First-principles data

We ran PET-OMat-S (machine-learned potential) on VMoB2 (Cm) and found that its V/N is 9.8 Å³ per atom.

When NpCl3 (neptunium(III) chloride) (P6_3/m) is calculated with HSE, the largest atomic spin magnetic moment is 3.947 μ_B.